According to derived from a search for surface states (r2SCAN), IrSbS in Pca21, orthorhombic has a share of the crystal's semilocal gap that the face keeps of 65 %. According to DFT-r2SCAN, Hf4Ta2PbB8Bi in Imm2, orthorhombic has an energy of formation of -0.77 eV/atom.